SrZnSeTe (R3m); PET-OMat-S (machine-learned potential); lowest Γ-point phonon frequency excluding acoustic modes (imaginary reported as negative) 16.81 cm-1
InTe (R3m); SevenNet-l3i5+D3(BJ) (machine-learned potential); lowest Γ-point phonon frequency excluding acoustic modes (imaginary reported as negative) 28.24 cm-1
GaAlSeS (P3m1), +1.2% biaxial strain in the (0001) plane; PBE+D3(BJ); lowest Γ-point phonon frequency excluding acoustic modes (imaginary reported as negative) 25.21 cm-1; mean clamped-ion dielectric constant 6.712; mean long-wavelength refractive index 2.591
TiC (P6_3mc), on the lattice of SnC; PBEsol; lowest Γ-point phonon frequency excluding acoustic modes (imaginary reported as negative) 173.2 cm-1